Computed values

HSE06 hybrid DFT run on PtRbCsC₂ (P3m1), (112̄0) face, slab thickness = 8.2 Å finished: calculated direct band gap = 1.425 eV
GW (G0W0 from r2SCAN) run on Cs2TeCl4Br2 (I4/mmm), (100) surface, 7.5 Å film finished: calculated direct band gap = 5.428 eV
HSE06 hybrid DFT run on Ti₂GeO₆ (P4₂/mnm), (001) face, slab thickness = 4.4 Å finished: calculated direct band gap = 2.942 eV
TASK run on MgCaSrP₂ (Cmc2₁), (110) face, slab thickness = 8.2 Å finished: calculated direct band gap = 2.280 eV
HSE06 hybrid DFT run on ZnPbF6 (R-3), (10-10) surface, 7.6 Å film finished: calculated direct band gap = 2.285 eV
HSE06+D3 run on Bi₃Sb₃S₄Te₅ (P1) finished: calculated direct band gap = 1.106 eV
r2SCAN meta-GGA run on ordered In₀.₄Ga₀.₄Al₀.₂As (I4̄m2) finished: calculated direct band gap = 0.751 eV
HSE06 hybrid DFT run on Cu2O (Pn-3m) finished: calculated direct band gap = 2.082 eV [measured: band gap 2.17 eV (300 K, direct)]
HISS run on Pb₃SeTe₂ (C2/c), (010) face, slab thickness = 20.2 Å finished: calculated direct band gap = 1.040 eV
SCAN+rVV10 run on Zn₂HgSSe₂ (Cm) finished: calculated direct band gap = 0.720 eV
HSE06 hybrid DFT run on KAuCl2 (P63/mmc), (11-20) surface, 9.9 Å film finished: calculated direct band gap = 4.829 eV
HSE06+D3 run on Y₂CBr₂ (R3̄m) finished: calculated direct band gap = 1.697 eV, direction-averaged hole mass mh (harmonic mean) = 0.919 mₑ
GW (G0W0 from r2SCAN) run on ordered HfS₁.₅Se₀.₅ (Pm) finished: calculated direct band gap = 1.847 eV